We ran rev-vdW-DF2 on cyclo-CH(CH2CH3)CH2CH2CH2CH2CH2_ads at the Mo(321) surface and found that its shortest interfacial C–Mo bond, adsorbate C to surface Mo is 2.69 Å, its shortest interfacial H–Mo bond, adsorbate H to surface Mo is 2.14 Å and its longest C-C bond length in the adsorbate is 1.54 Å.
When HCOOH adsorbed on bare β-Mo2N(001) (coverage 0.69 per nm², intact) is calculated with rev-vdW-DF2 (remark: the surface is metastable, as it has a lower form), the closest bonding distance of adsorbate C to surface Mo is 2.26 Å.